Simulation summary

compound & space group & system & method & remark & result & experiment \\
\hline
HfTa2C3 & P-3m1 & - & TPSS & - & DOS within ~0.4 eV of EF 0.281 states/eV per atom & - \\
H4FeMnO4 & P2/m & point defect Cu_Mn, 1-in-4 replacement & LDA & not the ground state; doubtful: it includes the strain energy of another functional's geometry & substitution energy 0.80 eV & - \\
Ti5SiN8 & I-4 & point defect V_Ti (q = 0) (site 1 of 2), periodic cell with 28 atoms & LAK & - & highest spin magnetic moment among all atomic sites 0.496 Bohr magnetons & - \\
YAgSe2 & P3m1 & (11-20) facet, 4.1 Å thick film & LDA & - & surface formation energy 0.55 J/m2 & - \\
TaMoS2Te2 & P-6m2 & point defect Te_Ta (q = 0), periodic cell with 24 atoms & PBE & doubtful & DOS within ~0.4 eV of EF 0.377 states/eV per atom & - \\
θ-Al2O3 & - & (100) facet, 17.4 Å thick film & HSEsol & - & CBM depth below vacuum 2.26 eV & Al2O3 (phase not stated): electron affinity 1.35 eV \\
vacancy-ordered double perovskite K2PtBr6 & - & point defect Te_Br, 1-in-24 replacement & revTPSS & doubtful: it includes the strain energy of another functional's geometry & substitution energy 1.93 eV & - \\
gamma-HMnO2 & P21/c & - & LDA & - & computed largest energy gap near the Fermi level 0.853 eV; computed highest occupied to lowest unoccupied eigenvalue gap 0.853 eV & - \\
TaW2C3 & P-6m2 & - & r2SCAN & - & lattice constant a 2.955 Å; c-axis length 8.564 Å & - \\
Ti3Mo3Al2C4 & P3m1 & - & PBE & - & lattice constant a 3.024 Å; c-axis length 18.66 Å & - \\
AlBN2 & R3m & (11-20) facet, 7.2 Å thick film & PBE & - & computed energy band gap 2.02 eV & - \\
B2 TiZn & Pm-3m & (110) facet, 8.8 Å thick film & PBEsol & - & work function 4.67 eV & - \\